Computed values

r2SCAN+U predicts that the (011̄2) face of MnHfO₃ (R3c) (remark: may be polar) has a surface formation energy of 1.54 J/m².
DFT-r2SCAN predicts that the (20-23) surface of Ti2Be3Ga (P63/mmc) has a surface formation energy of 2.31 J/m².
DFT-r2SCAN gives the (211) surface of Ag3CdO4 (P-43n) a surface formation energy of 0.73 J/m².
DFT-r2SCAN gives the (010) face of LiTl₁₁Pa₄F₃₂ (Amm2) a surface formation energy of 0.23 J/m².
DFT-r2SCAN gives the (001) face of Zr₁₂O₂₃ (P1) a surface formation energy of 1.33 J/m².
r2SCAN+U gives the (110) surface of BaBi2O4 (C2/c) a surface formation energy of 0.28 J/m².
DFT-r2SCAN predicts that the (001) surface of Hg3ZnS4 (I-42m) has a surface formation energy of 0.24 J/m².
r2SCAN+rVV10 predicts that the (303̄2) face of Ni₆P₂S (P6̄2m) (without spin polarization) has a surface formation energy of 0.94 J/m².
DFT-r2SCAN gives the (401̄) face of ScNb₁₁N₂₀ (Pm) a surface formation energy of 0.69 J/m².
r2SCAN+rVV10 gives the (110) face of Mg₂HfO₄ (P4₁22) a surface formation energy of 1.52 J/m².
DFT-r2SCAN gives the (112̄0) face of Sr₉Sn₃O₂ (P3̄m1) a surface formation energy of 0.57 J/m².
DFT-r2SCAN predicts that the (021̄) face of HfV₁₁O₁₈ (P1) has a surface formation energy of 1.43 J/m².